{"formula": "otherwise H-terminated Si(001)-2×1", "case": "band of the scissor of AsH2 bonded to Ge (one mode per cell) at the reacting site after the step AsH3(g) → AsH2* + H* (at the two atoms of one dimer (bare Ge and bare Ge)), 2.4 nm² cell", "xc": "r²SCAN+rVV10", "remark": "the product may have lower forms", "ν̃_harm [cm⁻¹]": 975, "harmonic wavenumber after deuteration (H → D) [cm⁻¹]": 694}
{"formula": "anatase titania", "sg": "I4_1/amd, no. 141", "case": "Mg substituting for Ti neighboring N substituting for O, in its lowest form at each charge", "xc": "r2SCAN meta-GGA", "remark": "the supercell may bias an open shell's anisotropy; not checked against measurements", "lowest principal value of the force dipole tensor at defect charge q = 0 (positive when it dilates the crystal) [eV]": 11.2, "intermediate eigenvalue of the elastic dipole tensor in charge state 0 (positive for lattice expansion) [eV]": 12.6, "largest eigenvalue of the defect force-dipole tensor at charge 0 (positive when the defect expands the lattice) [eV]": 21.1}